According to r²SCAN+U, PuBi<sub>6</sub>O<sub>12</sub> (space group P-1) has a magnitude of m<sub>s</sub>(Pu) with SOC of 1.72 Bohr magnetons and a total spin magnetization with SOC of 1.87 μB per formula unit.